NbPtS2Se2 (space group P2/m, no. 10) / DFT-PBE (remark: doubtful: it includes the strain energy of another functional's geometry) / formation energy: -0.54 eV/atom
WReS2Se2 (space group P3m1, no. 156) / r2SCAN+rVV10 (remark: doubtful: it includes the strain energy of another functional's geometry) / formation energy: -0.51 eV/atom
PbTiCSn (space group P3m1) / DFT (LDA) (remark: doubtful: it includes the strain energy of another functional's geometry) / formation energy: 0.41 eV/atom
GaAl4P4As (space group R3m) / DFT-PBEsol / formation energy: -0.51 eV/atom
TiNbCSi (space group R3m, no. 160) / vdW-DF-cx (remark: doubtful: it includes the strain energy of another functional's geometry) / formation energy: -0.68 eV/atom
GaS (space group P63/mmc, no. 194) / PBE+D3(BJ) / formation energy: -0.49 eV/atom [measured: GaS (hexagonal, P63/mmc): formation enthalpy = -209.2 kJ/mol (298 K)]
HfSnPt2S8 (space group C2/m, no. 12) / DFT-PBEsol (remark: doubtful: it includes the strain energy of another functional's geometry) / formation energy: -0.70 eV/atom
HfTa2NbC4 (space group Cm, no. 8) / PET-MAD-S 1.6 (machine-learned potential) / formation energy: -0.84 eV/atom
YAl3B2N6 (space group P3m1, no. 156) / DFT-PBE (remark: doubtful: it relaxed to a cell whose proportions differ from the given one's by over 8%) / formation energy: -0.37 eV/atom
SnZnO2 (space group P4mm) / DFT-r2SCAN (remark: doubtful: it includes the strain energy of another functional's geometry) / formation energy: -1.30 eV/atom
ordered In0.2Ga0.6Al0.2P0.2As0.8 (space group Cm, no. 8) / DFT (LDA) (remark: doubtful: it includes the strain energy of another functional's geometry) / formation energy: -0.33 eV/atom
MgGaAlSe4 (space group I-4, no. 82) / DFT-PBEsol / formation energy: -0.85 eV/atom
Nb2CSi (space group Pmmn, no. 59) / DFT-PBE / formation energy: -0.37 eV/atom
ordered Cs0.5Na0.5Cd4Bi3 (space group Pmmm, no. 47) / PET-OMat-S (machine-learned potential) / formation energy: -0.06 eV/atom
IrRu3Si4 (space group Pm, no. 6) / DFT (LDA) (remark: doubtful: it includes the strain energy of another functional's geometry) / formation energy: -0.63 eV/atom
LaYAl2O6 (space group Imm2, no. 44) / DFT-PBEsol (remark: doubtful: it includes the strain energy of another functional's geometry) / formation energy: -3.46 eV/atom
ordered In0.8Ga0.2P0.6Sb0.4 (space group R3m, no. 160) / SCAN (remark: doubtful: it includes the strain energy of another functional's geometry) / formation energy: -0.18 eV/atom
NaHZr2O5 (space group Cm, no. 8) / r2SCAN+D3(BJ) / formation energy: -2.87 eV/atom
hexagonal Co2Ge (space group P63/mmc, no. 194) / DFT-PBEsol / formation energy: -0.17 eV/atom
In7P4As3 (space group Cm, no. 8) / DFT-PBE (remark: doubtful: it includes the strain energy of another functional's geometry) / formation energy: -0.24 eV/atom
AgPO3 (space group R3m, no. 160) / WC / formation energy: -1.19 eV/atom
ZnHfO3 (space group Cm, no. 8) / RPBE (remark: doubtful: it includes the strain energy of another functional's geometry) / formation energy: -2.38 eV/atom
Ba2BiNbO6 (space group Pmm2, no. 25) / DFT-PBEsol / formation energy: -2.49 eV/atom
Al5As2Sb3 (space group I-4m2) / DFT-PBEsol / formation energy: -0.21 eV/atom
SnSi2CGe2 (space group Imm2, no. 44) / DFT-r2SCAN / formation energy: 0.17 eV/atom
AgFeS2O8 (space group C2/m, no. 12) / PBE+U / formation energy: -1.67 eV/atom
layered perovskite Sr2Nb2O7 (space group Cmc21, no. 36) / DFT-PBE (remark: doubtful: it includes the strain energy of another functional's geometry) / formation energy: -2.95 eV/atom
Cd5HgSe2Te4 (space group P3m1, no. 156) / PBE+D4 / formation energy: -0.35 eV/atom
SnPbSi6 (space group R3m, no. 160) / PET-OMat-S (machine-learned potential) / formation energy: 0.22 eV/atom
Cd5Hg3Te8 (space group Pm), Pm order with 50% unlike pairs / DFT-r2SCAN / formation energy: -0.42 eV/atom
pyrite-type CoTe2 / revTPSS (remark: doubtful: it includes the strain energy of another functional's geometry) / formation energy: -0.20 eV/atom [measured: CoTe2 (Pnnm): formation enthalpy = -0.282 eV/atom (measured at 603-723 K, corrected to 298 K with estimated heat capacity change, emf cell)]
ordered WGe0.5Si1.5 (space group I41md, no. 109) / DFT-r2SCAN / formation energy: -0.18 eV/atom